Calculated properties

W3Nb (P2/m); WC; electronic density of states near the Fermi level (within about 0.2 eV): 0.385 states/eV per atom; average Fermi velocity: 7.564 10⁵ m/s
ScNbH2 (Pmmm); DFT (PBEsol); electronic density of states near the Fermi level (within about 0.2 eV): 0.461 states/eV per atom